First-principles data

r2SCAN run on MgTeO3 in R-3, no. 148 finished: volume per atom = 14.7 Å³ per atom
r2SCAN run on Ba3SrMg2Te2O12 in R3m, no. 160 finished: volume per atom = 13.2 Å³ per atom